DFT results

Calculations on the recoil ejection of Al from the surface of (0001)-oriented fluorinated α-Al2O3 with 5.1 terminal F per nm² and 5.1 bridging F per nm² (Al kicked along the outward surface normal with 24.94 eV, bonded by 5 Al-O and 1 Al-F bonds, 3.24 Å beneath the topmost atom, 1.37 nm² supercell, T = 0 K, single trajectory) with r²SCAN molecular dynamics yield an upward displacement of the Al atom at 78.66 fs of 6.56 Å and an upward displacement of the Al atom at 87.36 fs of 7.09 Å.